First-principles data

Compound & Space group & Theory & Result \\
\hline
Cu3Co(PO4)4 & Pm & r²SCAN+U & maximum integrated spin magnetization within an atomic sphere 2.99 μ_B \\
C$_6$H$_4$Cl$_2$MnN$_2$ & P2$_1$/c, #14 & r²SCAN+rVV10 & maximum integrated spin magnetization within an atomic sphere 4.21 μ_B; energy of the lowest competing magnetic order relative to the lowest altermagnetic order -5.1 meV per magnetic atom \\
titanium nickel antimonide Ti$_5$NiSb$_3$ & P6$_3$/mcm, #193 & r²SCAN & maximum integrated spin magnetization within an atomic sphere 0.19 μ_B \\
Cr6C2N & P-31m & r²SCAN & maximum integrated spin magnetization within an atomic sphere 1.67 μ_B \\